Simulation summary

rev-vdW-DF2 on r2SCAN+rVV10 geometries gives the reaction Si-CH3 + CH3OH → Si-OCH3 + CH4 of one molecule with one Si-CH3 bond in amorphous carbon-doped silicon oxide (SiCOH) with a methyl/Si molar ratio of one third (represented by Si30C10O55H30) (at one 1.84 Å bond picked for a low transition state, with the attacked Si bonded to 3 O and 1 C, and the leaving C to 3 H and 1 Si at angles of 110°, 111° and 112° to the bond) (remark: barely checked against measurements; the glass is a bond-switching model; probably about 0.2 eV too low, to judge by coupled cluster on molecules) a relative TS energy ΔE_TS (w.r.t. the gas-phase reactant and guest-free glass) of 1.28 eV and an energy barrier relative to the most stable pre-reaction complex at the bond of 1.77 eV. a mean-field microkinetic model on r2SCAN+rVV10//rev-vdW-DF2 (worse than guessing on published processes) predicts that thermal ALD Co from (EtCp)2Co and N2O on Co(0001) substrates (doses: 10 Pa for 2 s then 100 Pa for 10 s, with 5 s purges) (remark: this model missed its lab check; the model has no sink for the precursor's carbon, so any that stays limits growth; saturation is unsure, as dense layers rebuild the surface; no growth of Co, with solid C favoured; that may be false, as this functional puts deposition too far uphill) has a net growth per cycle (GPC) of Co at 100 °C of 0.00 atoms/nm² and a net growth per cycle (GPC) of Co at 200 °C of 0.014 atoms/nm².